DFT results

| Crystal | Symmetry | Case | Method | Result |
|---|---|---|---|---|
| lithium zinc nitride | F4̄3m | -0.5% uniaxial strain parallel to [111] | PET-OMat-S+D3(BJ) (machine-learned potential) | energy difference ΔE with respect to the unstrained lattice 0.155 meV per atom; uniaxial stress (tension positive) -1.005 GPa |
| Ga₂S₂Se | Cc | -2% biaxial strain parallel to (001) | DFT (LDA) | energy difference ΔE with respect to the unstrained lattice 5.316 meV per atom; mean biaxial stress (tension positive) -1.975 GPa |
| Hg2Zn4TeSSe4 | C2 | +3.6% shear strain between [100] and [010] | Stillinger-Weber (force field) | energy difference ΔE with respect to the unstrained lattice 2.902 meV per atom; σ_shear 1.039 GPa |
| scheelite-type strontium molybdate(VI) | - | (001)-plane biaxial strain: +1.5%, cell clamped out of plane | PET-MAD-S 1.6 (machine-learned potential) | energy difference ΔE with respect to the unstrained lattice 3.563 meV per atom; mean biaxial stress (tension positive) 2.511 GPa |
| CsBe4P3 | P4/mmm | +1% uniaxial strain along [100] | DFT-r2SCAN | energy difference ΔE with respect to the unstrained lattice 0.788 meV per atom; uniaxial stress (tension positive) 1.464 GPa |
| CdLa3O | Pm-3m | -1% uniaxial strain along [110] | OFR2 | energy difference ΔE with respect to the unstrained lattice 1.065 meV per atom; uniaxial stress (tension positive) -0.963 GPa |
| ordered GaP₀.₅Sb₀.₅ | R3m | +1.2% biaxial strain parallel to (0001) | DFT-r2SCAN | energy difference ΔE with respect to the unstrained lattice 3.137 meV per atom; mean biaxial stress (tension positive) 1.687 GPa |
| RbNaMgO₂ | C2/c | +1.5% biaxial strain parallel to (001) | r²SCAN+D3(BJ) | energy difference ΔE with respect to the unstrained lattice 2.313 meV per atom; mean biaxial stress (tension positive) 1.564 GPa |
| HgZn₅S₄Te₂ | R3 | [112̄0]–[0001] shear strain: +4.5% | DFT (LDA) | energy difference ΔE with respect to the unstrained lattice 2.768 meV per atom; σ_shear 0.882 GPa |
| SrPb₅Te₆ | C2/m | +3% biaxial strain parallel to (010) | DFT-PBEsol | energy difference ΔE with respect to the unstrained lattice 14.28 meV per atom; mean biaxial stress (tension positive) 2.140 GPa |
| AgTaCl₆ | R3̄ | +0.75% biaxial strain parallel to (0001) | DFT-r2SCAN | energy difference ΔE with respect to the unstrained lattice 0.261 meV per atom; mean biaxial stress (tension positive) 0.210 GPa |
| ordered Si₀.₅Ge₀.₅ | P4₃22 | +2.4% uniaxial strain parallel to [001] | WC | energy difference ΔE with respect to the unstrained lattice 4.195 meV per atom; uniaxial stress (tension positive) 2.592 GPa |
| dialuminum triselenide | Cc | -2% biaxial strain parallel to (001) | DFT-PBEsol | energy difference ΔE with respect to the unstrained lattice 4.568 meV per atom; mean biaxial stress (tension positive) -1.604 GPa |
| GaB₂N₂P | I4̄m2 | -0.5% biaxial strain parallel to (110) | DFT-r2SCAN | energy difference ΔE with respect to the unstrained lattice 0.751 meV per atom; mean biaxial stress (tension positive) -2.272 GPa |
| titanium monosulphide | P6̄m2 | [11̄00]–[0001] shear strain: +0.75% | MACE-MPA-0 (machine-learned potential) | energy difference ΔE with respect to the unstrained lattice 0.283 meV per atom; σ_shear 0.808 GPa |
| RbCa2Cl5 | Immm | +2.4% shear strain between [010] and [100] | DFT-PBEsol | energy difference ΔE with respect to the unstrained lattice 0.361 meV per atom; σ_shear 0.184 GPa |
| germanium(IV) oxide | Pna2₁ | +0.5% uniaxial strain parallel to [100] | DFT-PBEsol | energy difference ΔE with respect to the unstrained lattice 0.046 meV per atom; uniaxial stress (tension positive) 0.189 GPa |
| Ba₂AgCu | R3m | (112̄0)-plane biaxial strain: -3%, cell clamped out of plane | MACE-MPA-0 (machine-learned potential) | energy difference ΔE with respect to the unstrained lattice 7.631 meV per atom; mean biaxial stress (tension positive) -1.099 GPa |
| ordered Ta₀.₂₅Nb₀.₇₅As₀.₅P₀.₅ | Cm | -2.4% biaxial strain parallel to (001) | DFT-r2SCAN | energy difference ΔE with respect to the unstrained lattice 18.62 meV per atom; mean biaxial stress (tension positive) -7.615 GPa |
| Zn5Se4Te | I-4m2 | -2% biaxial strain in the (100) plane | PET-OMAD-S+D3(BJ) (machine-learned potential) | energy difference ΔE with respect to the unstrained lattice 6.568 meV per atom; mean biaxial stress (tension positive) -2.337 GPa |
| AlInN2 | P-4m2 | +3% uniaxial strain along [100], other dimensions held | DFT-r2SCAN | energy difference ΔE with respect to the unstrained lattice 10.97 meV per atom; uniaxial stress (tension positive) 8.929 GPa |
| open-framework Si (Si24) | Cmcm | +1% biaxial strain in the (010) plane | EDIP (force field) | energy difference ΔE with respect to the unstrained lattice 1.595 meV per atom; mean biaxial stress (tension positive) 1.118 GPa |
| ordered Cd₀.₂₅Zn₀.₇₅S₀.₇₅Se₀.₂₅ | R3m | [0001]–[112̄0] shear strain: +3% | DFT-PBEsol | energy difference ΔE with respect to the unstrained lattice 1.351 meV per atom; σ_shear 0.678 GPa |
| L1₂-ordered Pd₃Ag | - | (001)-plane biaxial strain: -2.25%, cell clamped out of plane | MACE-MPA-0 (machine-learned potential) | energy difference ΔE with respect to the unstrained lattice 14.92 meV per atom; mean biaxial stress (tension positive) -7.113 GPa |
| SrPdO₃ | C2/m | -1% biaxial strain parallel to (010) | DFT (LDA) | energy difference ΔE with respect to the unstrained lattice 1.988 meV per atom; mean biaxial stress (tension positive) -2.590 GPa |
| Al2AsSb | P-4m2 | -1.5% uniaxial strain along [110], other dimensions held | DFT-r2SCAN | energy difference ΔE with respect to the unstrained lattice 1.845 meV per atom; uniaxial stress (tension positive) -1.514 GPa |
| Rb₂PtSe₂ | Immm | +3.6% biaxial strain parallel to (100) | DFT-PBEsol | energy difference ΔE with respect to the unstrained lattice 11.85 meV per atom; mean biaxial stress (tension positive) 1.726 GPa |
| wurtzite cadmium(II) selenide | P6₃mc | +1% uniaxial strain parallel to [11̄00] | DFT-r2SCAN | energy difference ΔE with respect to the unstrained lattice 0.299 meV per atom; uniaxial stress (tension positive) 0.429 GPa |
| silver tetraiodocadmate | I4̄2m | +2.4% biaxial strain parallel to (100) | PET-OMat-S (machine-learned potential) | energy difference ΔE with respect to the unstrained lattice 1.682 meV per atom; mean biaxial stress (tension positive) 0.281 GPa |
| Cs2BaCaZnSe4 | Cm | +3% biaxial strain in the (010) plane, other dimensions held | DFT-r2SCAN | energy difference ΔE with respect to the unstrained lattice 6.974 meV per atom; mean biaxial stress (tension positive) 0.925 GPa |
| hexagonal close-packed titanium | - | [112̄0]–[11̄00] shear strain: +3% | GFN1-xTB (tight binding) | energy difference ΔE with respect to the unstrained lattice 3.191 meV per atom; σ_shear 1.856 GPa |
| ScInS₃ | P2₁/m | -0.75% uniaxial strain parallel to [010] | PET-OMat-S+D3(BJ) (machine-learned potential) | energy difference ΔE with respect to the unstrained lattice 0.330 meV per atom; uniaxial stress (tension positive) -0.617 GPa |